Simulation summary

The (10-10) surface of Ba2BiI [R-3m] (13.1 Å film) was studied in PBEsol, where its E_vac − EF equals 3.1 eV.